First-principles data

At the DFT-r2SCAN level, the (010) surface of Co2Ni3As2 (Ibam) (11.0 Å film) shows a magnetic moment of 0.45 μB per atom.

At the HSEsol level, a Co3Si(100) slab (Pmmn, orthorhombic) (t_film = 5.9 Å) shows a magnetic moment of 1.34 μB per atom.